Q: What does DFT (r2SCAN) give for HgZn3SeTe3 (R3m) (at 1 GPa)?
A: The V/N is 28.1 Å³/atom.

Q: What does hybrid DFT (HSE06) give for AsCuIn2Se2 (I-4m2, #119) (+3% isotropic strain within the (001) plane)?
A: The V/N is 26.6 Å³/atom.